rev-vdW-DF2 run on bare Ir(111), band of the antisymmetric Ru-C stretch of CH bonded to two C and Ru (the lower in wavenumber of 2 such; one mode per cell) at the reacting site after the step Ru(EtCp)2 → C14H17Ru* + H* (Ru(EtCp)2 dissociates at a C-H bond of an ethyl's CH3), 1.0 nm² cell (remark: not checked against measurements; the product may have lower forms) finished: IR intensity per cell with the field normal to the surface = 0.4 km/mol
PBEsol run on Ge(100)-2×1 saturated with one SH and one H per dimer (SH groups aligned on one side of the row), band of the symmetric N-C stretch of CH3 bonded to N (3 modes per cell) at the reacting site after the step S-H* + Hf(NMe2)4 → S-Hf(NMe2)3* + HNMe2, computational cell 1.3 nm² in area (remark: not checked against measurements; the product may have lower forms; rough, from few k-points) finished: sum of the two in-plane components of the infrared intensity per cell = 310 km/mol
PBEsol run on β-Si3N4(0001) with 6.0 NH2/nm² and 6.0 NH/nm², band of the wag of H bonded to two B (mixed with the twist of BH2 bonded to B and N; wag of BH2 bonded to B and N; one mode per cell) at the reacting site after the step N-H* + B2H6 → N-B2H5* + H2, computational cell 1.5 nm² in area (remark: not checked against measurements; the product may have lower forms; rough, from few k-points) finished: sum of the two in-plane components of the infrared intensity per cell = 7.5 km/mol
rev-vdW-DF2 run on α-cristobalite SiO2(101) with 4.9 single silanols per nm², band of the Si-O stretch of OH bonded to Si (mixed with the bend of OH bonded to Si; motion of the slab's own bonds; 5 modes per cell) at the reacting site before the step O-H* + Si(nPr)Cl3 → O-SiCl3* + C3H8, 1.6 nm² cell (remark: not checked against measurements) finished: IR intensity per cell with the field normal to the surface = 320 km/mol
r²SCAN+rVV10 run on clean Mo(110), band of the skeletal bend at CH bonded to two C and two Mo (mixed with the Mo-C stretch of CH bonded to two C and Mo; the lower in wavenumber of 2 such; 2 modes per cell) at the reacting site after the step aniline → NHPh* + H* (aniline dissociates at a bond to H), computational cell 1.1 nm² in area (remark: not checked against measurements; the product may have lower forms) finished: IR intensity per cell with the field normal to the surface = 0.0 km/mol
PBEsol run on clean Ru(0001), band of the Ru-Ti stretch of Ti bonded to three Cl and Ru (mixed with the Ti-Cl stretch of Cl bonded to two Ru and Ti; one mode per cell) at the reacting site after the step TiCl4 → TiCl3* + Cl*, computational cell 1.0 nm² in area (remark: not checked against measurements; the product may have lower forms) finished: IR intensity per cell with the field normal to the surface = 0.1 km/mol
r²SCAN+rVV10 run on amorphous InGaZnO4 with 6.9 OH/nm², band of the Si-O stretch of O bonded to Ga and Si (one mode per cell) at the reacting site before the step O-H* + O-SiH2(NEt2)* → (O)2SiH2* + HNEt2 (earlier: SiH2(NEt2)2 binds at O-H and loses NEt2 as HNEt2), computational cell 1.2 nm² in area (remark: not checked against measurements; one small patch, and a learned potential made the glass) finished: IR intensity per cell with the field normal to the surface = 16 km/mol
r²SCAN+rVV10 run on Si(100)-(2×1), with one H on each dimer atom, band of the twist of CH2 bonded to C and Si (mixed with the rock of CH3 bonded to C; the higher in wavenumber of 2 such; one mode per cell) at the reacting site after the step Si-H* + Si(nPr)Cl3 → Si-Si(nPr)Cl2* + HCl, 1.2 nm² cell (remark: not checked against measurements; the product may have lower forms) finished: IR intensity per cell with the field normal to the surface = 1.0 km/mol